At the PBEsol level, tetragonal Mo2W in I4/mmm shows a lattice constant a of 3.138 Å and a c lattice constant of 9.423 Å. At the PBEsol level, trigonal ordered Ge0.75Si0.25 in P3m1 shows a lattice constant a of 3.963 Å and a c lattice constant of 13.03 Å. At the PBE level, the point defect C_As in WZ gallium monoarsenide (doped with 5.56% carbon) shows a lattice constant a of 4.019 Å, a c lattice constant of 6.620 Å, a ⟨d_NN⟩ (dopant site, 4-fold coordination) of 2.077 Å and a relative variation of the volume per atom of -3.463 %. At the PBE level, the point defect Cl_Te (site 3 of 4) in rhombohedral ordered HgS0.2Te0.8 in R3m (doped with 8.33% chlorine) shows a lattice constant a of 4.632 Å, a c lattice constant of 56.66 Å, a ⟨d_NN⟩ (dopant site, 4-fold coordination) of 3.059 Å and a relative variation of the volume per atom of 0.755 %.